Compound, Case, Functional, Restoring force on N at 68.26 fs [eV/Å]
bare TiN(100), "recoil ejection of N from the surface, kick 50° from the outward normal at a random open azimuth to the N atom, which has 5 N-Ti bonds to the surface and is outermost, 0.71 nm² cell at 0 K, one trajectory after a recoil of 12.61 eV", r2SCAN molecular dynamics, 0.15